Simulation summary

one-shot HSE06 on r²SCAN+rVV10 orbitals and geometries gives a free-standing (100) film of 6 cation layers cut from polar orthorhombic (Pca21) HfO2 (polar axis c, 1×2 cell, bare, doped with 1 Al for Hf and 1 interstitial H per 51 Å² cell, dopants in the second cation layer) (remark: the same calculation in r2SCAN+rVV10 missed its lab check; includes a lasting rearrangement of the host; the doped film is only metastable with the dopants in the middle) an energy of segregation from the centre of the film (negative if exothermic) of -0.865 eV per Al.

PBEsol on r²SCAN+rVV10 geometries predicts that a vacuum-separated ZrO2 (101) slab containing 6 cation planes and constructed from the tetragonal structure (space group P42/nmc) (indexed on a 3.6 × 3.6 × 5.2 Å cell, bare, doped with 1 Al for Zr and 1 interstitial H per 45 Å² cell, dopants in the outermost cation layer) (remark: the same calculation in r2SCAN+rVV10 missed its lab check; the doped film is only metastable with the dopants in the middle) has an energy of segregation from the centre of the film (negative if exothermic) of -1.466 eV per Al.